At the r2SCAN+rVV10 level, amorphous hafnium lanthanum oxide (La/(Hf+La) = 0.46) (remark: a learned potential made the glass) shows an ε∞ of 4.25 and a static relative permittivity of 24.2.
According to r2SCAN+rVV10, amorphous GeS2 (remark: a learned potential made the glass) has an ε∞ of 4.40 and a static relative permittivity of 6.39.
At the r2SCAN+rVV10 level, amorphous silicon aluminum oxide (Al/(Si+Al) = 0.32) (remark: a learned potential made the glass) shows an ε∞ of 2.23 and a static relative permittivity of 4.48.
According to r2SCAN+rVV10, amorphous Al61Ti29La10 oxide (remark: a learned potential made the glass) has an ε∞ of 3.77 and a static relative permittivity of 15.1.
According to r2SCAN+rVV10, amorphous As22Ge14Se64 (remark: a learned potential made the glass) has an ε∞ of 7.04 and a static relative permittivity of 9.66.
According to r2SCAN+rVV10, amorphous tantalum aluminum oxide (Al/(Ta+Al) = 0.49) (remark: a learned potential made the glass) has an ε∞ of 3.48 and a static relative permittivity of 12.1.
At the r2SCAN+rVV10 level, amorphous zirconium titanium tantalum oxide (Ti/(Zr+Ti+Ta) = 0.22, Ta/(Zr+Ti+Ta) = 0.13) (remark: a learned potential made the glass) shows an ε∞ of 4.92 and a static relative permittivity of 25.6.
According to r2SCAN+rVV10, amorphous Sn51Ga39Zn10 oxide (remark: a learned potential made the glass) has an ε∞ of 4.00 and a static relative permittivity of 13.3.
At the r2SCAN+rVV10 level, amorphous silicon aluminum lanthanum oxide (Al/(Si+Al+La) = 0.35, La/(Si+Al+La) = 0.28) (remark: a learned potential made the glass) shows an ε∞ of 2.99 and a static relative permittivity of 10.8.
According to r2SCAN+rVV10, amorphous tantalum titanium bismuth tellurium oxide (Ti/(Ta+Ti+Bi+Te) = 0.31, Te/(Ta+Ti+Bi+Te) = 0.21, Bi/(Ta+Ti+Bi+Te) = 0.17) (remark: a learned potential made the glass) has an ε∞ of 4.78 and a static relative permittivity of 25.9.
According to r2SCAN+rVV10, amorphous titanium germanium tantalum oxide (Ge/(Ti+Ge+Ta) = 0.33, Ta/(Ti+Ge+Ta) = 0.21) (remark: a learned potential made the glass) has an ε∞ of 4.07 and a static relative permittivity of 14.9.
At the r2SCAN+rVV10 level, amorphous germanium zirconium niobium silicon oxide (Zr/(Ge+Zr+Nb+Si) = 0.31, Nb/(Ge+Zr+Nb+Si) = 0.18, Si/(Ge+Zr+Nb+Si) = 0.07) (remark: a learned potential made the glass) shows an ε∞ of 3.61 and a static relative permittivity of 11.9.
At the r2SCAN+rVV10 level, amorphous SiLaAlON (32.3 at.% Si, 4.7 at.% La, 2.4 at.% Al, 31.5 at.% O and 29.1 at.% N) (remark: a learned potential made the glass) shows an ε∞ of 3.43 and a static relative permittivity of 8.99.
According to r2SCAN+rVV10, amorphous silicon boron oxide (B/(Si+B) = 0.27) (remark: a learned potential made the glass; the cells have voids) has an ε∞ of 2.10 and a static relative permittivity of 3.55.
At the r2SCAN+rVV10 level, amorphous Zr90Ta10 oxide (remark: a learned potential made the glass) shows an ε∞ of 4.72 and a static relative permittivity of 23.6.
At the r2SCAN+rVV10 level, amorphous hafnium aluminum oxide (Al/(Hf+Al) = 0.25) (remark: a learned potential made the glass) shows an ε∞ of 4.02 and a static relative permittivity of 15.8.